Calculated properties

C10H10AgN3O5 [P-1] was studied in r2SCAN+rVV10, where its hole mass (at 11° from b) equals 3.5 m_e, its hole mass (at 12° from the normal to the bc plane) equals 14 m_e and its hole mass (at 10° from the normal to the ab plane) equals 39 m_e.